First-principles data

Task: estimate the HISS result for a (010) slab of Sc<sub>6</sub>Zn<sub>5</sub>Si (Cmmm, no. 65) (7.0 Å thin film).
Answer: computed band-gap energy 0.0 eV

Q: What does HISS give for UMoC<sub>2</sub> (Pnma, no. 62)?
A: The computed band-gap energy is 0.0 eV.

Q: What does HISS give for the (100) surface of Fe5Co3 (I4/mmm) (5.9 Å film)?
A: The computed band-gap energy is 0.0 eV.

Q: What does r²SCAN+rVV10 give for TiMo<sub>2</sub>Al (F-43m, no. 216)?
A: The computed band-gap energy is 0.0 eV.